DFT results

* HoRh (Pm-3m): HSEsol (remark: 4f moments left out) Rh spin moment 0.00 μB
* pyrite-type rhodium diselenide: BLYP Rh spin moment 0.00 μB
* Heusler Rh2MnSn (Fm-3m): DFT (PBEsol) Rh spin moment 0.00 μB, Mn spin moment 3.64 μB
* Rh2Si (Pnma): optB86b-vdW Rh spin moment 0.00 μB
* B2 RhY (Pm-3m): revPBE Rh spin moment 0.00 μB